Ni4MgIn5Sn2 (P-42m) by DFT-LDA → volume 18.6 Å³/atom
BaSrRhGe (R3m) by GGA-PBEsol → volume 33.8 Å³/atom
ScAl2 (P6/mmm) by MS0 → volume 18.5 Å³/atom
ordered SrTe0.5S0.5 (P4/mmm) by r2SCAN meta-GGA → volume 33.0 Å³/atom
Hf3Si4C7 (R3m) by vdW-DF3-opt2 → volume 12.7 Å³/atom
Pb5SnTe6 (P-3m1) by GGA-PBEsol → volume 33.1 Å³/atom
Mg2TeF2 (I4/mmm) by PET-MAD-S 1.6 (machine-learned potential) → volume 15.5 Å³/atom
ordered Mg0.4Cd0.6Se (I-4m2), +0.5% biaxial strain in the (001) plane by PET-OMat-S+D3(BJ) (machine-learned potential) → volume 27.6 Å³/atom